DFT results

With DFT (r2SCAN), we obtain for 4H-SiC with an amorphous La0.5Y0.5O1.09N0.27 overlayer (remark: a learned potential made the glass) a gate dielectric density of 5.429 g/cm^3 and a high-frequency dielectric constant of the insulator of 4.490.
Calculations on amorphous SiZnO3 on InGaAs2 with DFT (r2SCAN) (remark: a learned potential made the glass; this method failed its lab check) yield a gate dielectric density of 3.373 g/cm^3 and a high-frequency dielectric constant of the insulator of 2.612.
Calculations on monolayer MoTe2 with an amorphous AlErO3 overlayer with DFT (r2SCAN) (remark: a learned potential made the glass; this method failed its lab check) yield a gate dielectric density of 6.207 g/cm^3 and a high-frequency dielectric constant of the insulator of 3.231.
With DFT (r2SCAN), we obtain for amorphous Si1O1.22N0.52 on InAlAs2 (remark: a learned potential made the glass; this method failed its lab check) a gate dielectric density of 2.412 g/cm^3 and a high-frequency dielectric constant of the insulator of 2.592.
Calculations on 4H-SiC with an amorphous La0.7Sc0.3O1.5 overlayer with DFT (r2SCAN) (remark: a learned potential made the glass) yield a gate dielectric density of 5.447 g/cm^3 and a high-frequency dielectric constant of the insulator of 4.137.
Calculations on GaN with an amorphous Al0.5Sn0.5O1.07N0.46 overlayer with DFT (r2SCAN) (remark: a learned potential made the glass) yield a gate dielectric density of 4.866 g/cm^3.
Calculations on Si with an amorphous Ga0.8Mg0.2O1.4 overlayer with DFT (r2SCAN) (remark: a learned potential made the glass; this method failed its lab check) yield a gate dielectric density of 4.730 g/cm^3 and a high-frequency dielectric constant of the insulator of 3.344.
Calculations on 4H-SiC with an amorphous Ga0.7La0.3O1.5 overlayer with DFT (r2SCAN) (remark: a learned potential made the glass) yield a gate dielectric density of 5.318 g/cm^3 and a high-frequency dielectric constant of the insulator of 3.570.